Simulation summary

Formula & Symmetry & Theory & ε∞ (r2SCAN) & observed \\
\hline
CsSb2Br7 & I4/mmm & r2SCAN meta-GGA & 10.15 & - \\
LaTaON2 (lanthanum tantalum oxynitride) & Cc & r2SCAN meta-GGA & 8.83 & - \\
Na3Ga5S6 & C2/m & r2SCAN meta-GGA & 5.43 & - \\
ThGeO4 (thorium germanate) & I41/a & r2SCAN meta-GGA & 4.11 & - \\
hexagonal cadmium telluride & - & r2SCAN meta-GGA & 7.27 & CdTe (F-43m): electronic permittivity = 7.13 \\
KPO3 (potassium metaphosphate) & Pnma & r2SCAN meta-GGA & 2.20 & - \\
NbON (niobium oxynitride) & Pca21 & r2SCAN meta-GGA & 9.75 & - \\
RbBiS2 & R-3m & r2SCAN meta-GGA & 6.87 & - \\
K2MgH4 & I4/mmm & r2SCAN meta-GGA & 2.97 & - \\
YBi2O3Cl3 & C2/m & r2SCAN meta-GGA & 4.80 & - \\
Cs2PdI6 & I4/mmm & r2SCAN meta-GGA & 8.34 & - \\
NaCaIBr2 & C2/m & r2SCAN meta-GGA & 2.97 & - \\
RbPbCl3 (rubidium lead trichloride) & Cmcm & r2SCAN meta-GGA & 3.35 & - \\
LiW2N4H3 & R3m & r2SCAN meta-GGA & 8.63 & - \\
BaAg2S2 & R-3m & r2SCAN meta-GGA & 6.77 & - \\
ordered Hf0.75Ti0.25O2 & I-42m & r2SCAN meta-GGA & 5.00 & - \\